| Formula | Symmetry | System | Method | Remark | Result |
|---|---|---|---|---|---|
| NaTbO2 | I41/amd | +1% biaxial strain in the (001) plane, other dimensions held | DFT-PBEsol | - | average nearest-neighbor distance 2.295 angstrom; d_min(Na–first shell) 2.342 angstrom; longest Na bond length in the first coordination shell 2.342 angstrom |
| PtCa2O4 | Pbam, orthorhombic | - | DFT-r2SCAN | - | lowest optical phonon frequency at Γ (imaginary shown as negative) 97.81 cm⁻¹ |
| NbTiBa2O6 | Fm-3m, cubic | - | DFT-r2SCAN | - | dimensionless electron–phonon coupling λ_el-ph 0.203; mean free path of electrons at room temperature 11.24 nm |
| InNb2B2 | Cmmm, orthorhombic | - | AM05 | - | formation energy per atom -0.45 eV/atom |
| MgCaAsI | R-3m, rhombohedral | - | HSE06+D3 | without LO-TO splitting | ω_max(Γ) 299 cm⁻¹ |
| ScC2 | P6/mmm, hexagonal | - | DFT-HSE06 | - | electronic density of states near the Fermi level (within about 0.2 eV) 0.238 states/eV per atom; average Fermi velocity 8.682 10⁵ m/s |
| L12 Al3Nb | - | - | HISS+SOC | - | lowest optical phonon frequency at Γ (imaginary shown as negative) 222.0 cm⁻¹ |
| Cu2P | Fm-3m, cubic | - | PET-OMat-S (machine-learned potential) | - | isotropic aggregate V_P 5.351 km s⁻¹; polycrystalline transverse sound velocity 2.817 km s⁻¹; Debye characteristic temperature from elastic data 391.8 K |
| Ga4BP5 | I-4, tetragonal | - | DFT-PBEsol | - | harmonic mean of the directional hole effective masses 0.240 m₀; arithmetic mean of the Voigt and Reuss shear moduli 64.40 GPa; Young's modulus (Voigt–Reuss–Hill average) 158.2 GPa; elastic stiffness coefficient c11 169.9 GPa; elastic stiffness coefficient c12 53.56 GPa |
| GaHfS | P4/nmm, tetragonal | - | rev-vdW-DF2 | - | electronic density of states near the Fermi level (within about 0.2 eV) 0.379 states/eV per atom |
| Si2Se | P21/m | - | rVV10 | - | lattice parameter a 3.946 angstrom; cell length b 3.667 angstrom; unit-cell parameter c 9.862 angstrom; density 3.210 g cm⁻³; average nearest-neighbor distance 2.351 angstrom; average distance d_avg from Si to the 4 nearest atoms 2.363 angstrom |
| NbP4 | C2/c, monoclinic | constrained to the MoP4 lattice | DFT-HSE06 | - | electronic density of states near the Fermi level (within about 0.2 eV) 0.302 states/eV per atom |